Calculated properties

formula & symmetry & case & theory & remark & one third of the trace of the ¹⁰¹Ru hyperfine tensor [MHz] & b(¹⁰¹Ru) [A∥ = a + 2b] [MHz] \\
\hline
cubic In2O3 & - & ruthenium incorporated on the indium sublattice, charge +2, spin 3/2, on the In site with 6 O at a mean 2.18 Å, about S6 symmetry, nucleus: Ru with 6 O at 1.96 to 1.97 Å, part of the defect and with the most spin & DD-PBE0 on HSE06 geometries & transition-metal guests' couplings missed their lab check; the orbital term is left out, and may be large & 66.8 & -1.39 \\
monoclinic HfO2 & - & ruthenium incorporated on the hafnium sublattice, charge 0, spin 1, about C1 symmetry, nucleus: Ru with 6 O at 1.92 to 2.19 Å, part of the defect and with the most spin & HSE06 & transition-metal guests' couplings missed their lab check; the orbital term is left out, and may be large & 73.3 & 19.8 \\
wurtzite ZnO & P63mc & Ru on Zn's site, charge +1, spin 5/2, about C3v symmetry, nucleus: Ru with 4 O at 2.04 to 2.05 Å, part of the defect and with the most spin & r²SCAN on HSE06 geometries & transition-metal guests' couplings missed their lab check; the orbital term is left out, and may be large & 81.0 & -0.05 \\